{"formula": "LiAgF2", "sg": "Cm", "case": "-0.8% uniaxial strain along [100]", "xc": "DFT-PBEsol", "remark": "doubtful: the differences between the cells may be largely numerical noise or rounding", "hole effective mass (harmonic mean over directions) [m0]": 3.443}
{"formula": "RbKLa2S4", "sg": "C2/m", "xc": "DFT-PBE", "hole effective mass (harmonic mean over directions) [m0]": 0.818}
{"formula": "PbBi2SnO6", "sg": "R3, rhombohedral", "case": "under biaxial strain of +1% in the (10-10) plane", "xc": "DFT (LDA)", "hole effective mass (harmonic mean over directions) [m0]": 1.347, "strain energy [meV/atom]": 0.199, "half-trace of the in-plane stress tensor (compression negative) [GPa]": 0.350}
{"formula": "ordered Cs0.5Li1.5S", "sg": "P-3m1, trigonal", "xc": "DFT-PBE", "hole effective mass (harmonic mean over directions) [m0]": 2.705, "G_Hill [GPa]": 3.14, "modulus of elasticity (Hill average) [GPa]": 8.23, "C11 [GPa]": 12.61, "C12 [GPa]": 6.69}